DFT results

[GGA-PBEsol] tetragonal Sc3GaN4 (I4/mmm) (remark: without LO-TO splitting): highest phonon wavenumber at q = 0 (without LO–TO splitting) = 557 cm⁻¹